Q: What does ωB97M-V//r2SCAN+rVV10 give for the reaction Co* + Cl* + HI(g) → CoI* + HCl(g) at a top Co atom (originally bonded to 5 Cl) on CoCl2 (10-14) (cell area 1.49 nm²) (remark: not checked against measurements)?
A: The reaction energy of ligand uptake is -0.11 eV.